{"compound": "second TS in the aqueous In-Sb bond-breaking reaction between HBr and the In(OH)₂(H₂O)-SbH₂ cluster model of InSb", "system": "3 further explicit waters, etchant at 1 mol/L, its parts already together, a path on which the metal first binds the new group; at this point: H transfer", "method": "B3LYP-D4/C-PCM", "In–Sb(leaving group) distance [Å]": 2.776, "modulus of the imaginary frequency ω_i [cm⁻¹]": 728}